chalcopyrite CdGeP2 (I-42d), Cu substituting for Ge, 1 in 10 by r2SCAN -> substitutional energy 2.01 eV
Ba2ZrTiO6 (Fm-3m), neutral point defect Zr_{Ba}, 30-atom cell, μi = μi(pure element) by r2SCAN -> formation energy E_f 3.26 eV
TiCu4Al (Cmmm) by HSE06 -> density of states N(E) averaged over approximately EF ± 0.4 eV 0.217 states/eV per atom
SrMnTeO6 (P312) by HSE06 -> largest atomic spin magnetic moment 2.750 Bohr magnetons
SrAg2Te2 (I4/mmm) by PET-OMAD-S (machine-learned potential) -> VRH shear modulus G 19.13 GPa, modulus of elasticity (Hill average) 50.84 GPa, C11 80.54 GPa, C12 23.95 GPa, C13 36.79 GPa, C33 95.25 GPa
beta-HgS (F-43m), Pb substituting for Hg, 6.25% Pb by r2SCAN -> a-axis length 5.965 Å, ⟨d⟩ from the doped site to its 4 NNs 2.810 Å, ΔV/V (per-atom volumes) 1.876 %
FeAl2 (Fd-3m), Si substituting for Al (14-fold site), 1 in 16 by BLYP -> density of states N(E) averaged over approximately EF ± 0.4 eV 0.622 states/eV per atom, cell spin magnetic moment 0.004 Bohr magnetons, largest atomic spin magnetic moment 0.009 Bohr magnetons
AISe (R-3m), point defect Ta_{Ag}, site fraction 1/13 by MS-B86bl -> calculated E_LUMO − E_HOMO 0.000 eV
HfAu5 (Cmmm) by r2SCAN -> E_f -0.27 eV/atom
V2Mn3CoSi2 (R3m) by mBEEF -> density of states N(E) averaged over approximately EF ± 0.4 eV 0.212 states/eV per atom
Mg2IrAl3 (R-3m), point defect Au_{Ir}, site fraction 1/8 by r2SCAN -> substitutional energy 1.43 eV
Ge2SeTe, two-dimensional (2D) nanosheet by HSE06 (remark: doubtful: it relaxed to a cell whose proportions differ from the given one's by over 8%) -> calculated largest eigenvalue gap in the neighborhood of the Fermi level 1.337 eV, calculated E_LUMO − E_HOMO 1.337 eV
HfZrN2 (P-6m2), point defect Ta_{Hf}, x_Ta = 8.33% by r2SCAN -> density of states N(E) averaged over approximately EF ± 0.4 eV 0.256 states/eV per atom
La6Au3Cd2Cu10Sn9 (P2), far pair by PBEsol (remark: doubtful) -> defect–defect interaction energy (negative if attractive) 0.060 eV
NbIrIn (P-62m) by LDA (remark: doubtful: it includes the strain energy of another functional's geometry) -> E_f -0.29 eV/atom
MgAg2InF7 (Imma), Tl substituting for In, 1 in 4 by BEEF-vdW (remark: doubtful: it includes the strain energy of another functional's geometry) -> substitutional energy 2.95 eV
V2TiO5 (Cmcm), (001) slab, slab thickness = 9.7 Å by HISS (remark: doubtful: this k-mesh is coarse for a metal) -> IP 5.70 eV
ZrPdSb (Pnma), (001) surface, 7.9 Å film by r2SCAN -> E_surf 1.53 J/m²
platinum disulphide (R-3m), two-dimensional (2D) nanosheet, 3 layers thick by LDA -> me* 0.65 mₑ
Sr5Bi3O (Fmmm), neutral Sr vacancy (site 3 of 3), 36-atom cell by HSE06 -> density of states N(E) averaged over approximately EF ± 0.4 eV 0.180 states/eV per atom
MnPtS4 (P2/m) by PBEsol+DMFT -> largest paramagnetic-state d-shell local moment at long times 3.243 Bohr magnetons, max. d-shell μ_inst 3.464 Bohr magnetons
BaCaMgAu2 (I-4m2), Cd substituting for Mg, 1 in 5 by PBEsol -> substitutional energy -0.09 eV
IrSn4 (Ccce), (010) surface, 5.7 Å film by vdW-DF-cx (remark: doubtful) -> density of states N(E) averaged over approximately EF ± 0.2 eV 0.588 states/eV per atom
Pd3S (Cmcm), point defect Cd_{Pd} (10-fold site), site fraction 1/24 by TM -> density of states N(E) averaged over approximately EF ± 0.4 eV 0.531 states/eV per atom
Ni2B (Fm-3m) by SCAN -> density of states N(E) averaged over approximately EF ± 0.4 eV 0.393 states/eV per atom
MgZn2N2 (P-3m1), (10-11) slab, slab thickness = 5.1 Å by r2SCAN -> IP 3.76 eV
SrLa4 (I4/mmm), point defect Eu_{Sr}, site fraction 1/5 by HSE06 (remark: doubtful: the cells may be in different spin or electronic states, so their differences needn't come from the stated change) -> substitutional energy -0.41 eV
Al2SnSe (I-42d) by r2SCAN -> E_f -0.30 eV/atom
Y5Te (P4/mmm), (110) slab, slab thickness = 5.4 Å by LDA (remark: doubtful: it includes the strain energy of another functional's geometry) -> E_surf 1.02 J/m²
Ta3NbMoS10 (R3m) by HSE12 -> density of states N(E) averaged over approximately EF ± 0.4 eV 0.419 states/eV per atom
IrGa2O6 (Pnnm), (010) slab, slab thickness = 10.3 Å by PBEsol -> E_vac − EF 6.65 eV
Zr5VRu4 (P4/mmm) by r2SCAN (remark: not the ground state; doubtful) -> calculated bandgap 0.00 eV